We ran RPBE on Zn substituting for Al at the Σ5 (310)[001] symmetric tilt grain boundary in θ-CuAl2 (one solute atom per 0.91 nm²) (remark: not checked against measurements) and found that its ΔE_seg for the lowest-energy segregation site, bulk CuAl2 substitutional reference (negative = attractive) is -0.17 eV.
When B on Si's site with added H near the SiO2/Si(001) interface, model 3 (7.7 Å into the Si from interface 1) is calculated with r²SCAN (remark: one site in one model; one charge is only metastable; the same calculation in HSE06 missed its lab check), the E(0/-1) − EV, with EV of Si is 0.96 eV.